With HISS, we obtain for Ge at the site of an aluminum dangling bond with three N neighbours, near the interface of Si$_{3}$N$_{4}$ grown on the polar faces of Al$_{0.25}$Ga$_{0.75}$N (0.7 Å from interface 1 on the Al$_{0.25}$Ga$_{0.75}$N side, metal-face Al$_{0.25}$Ga$_{0.75}$N(0001) in contact with Si$_{3}$N$_{4}$) (remark: one site in one model; the same calculation in HSE06 missed its lab check) a +1/0 CTL relative to the Al$_{0.25}$Ga$_{0.75}$N VBM of 2.09 eV.
With DFT-r2SCAN, we obtain for interstitial O near the interface of SiO$_{2}$ on the polar faces of Al$_{0.25}$Ga$_{0.75}$N (0.3 Å into the amorphous SiO2 from interface 2, the N face, (000-1), of Al0.25Ga0.75N against SiO2, bonded to 1 Ga + 1 O + 1 Si at charge +2, bonded to 1 Ga + 1 Si at charge -2) (remark: one site in one model; a metastable level in HSE06; the defect moves or rebonds away from this site; its depth differs with its charge; the same calculation in HSE06 missed its lab check) a 0/-1 CTL relative to the Al$_{0.25}$Ga$_{0.75}$N VBM of 2.44 eV.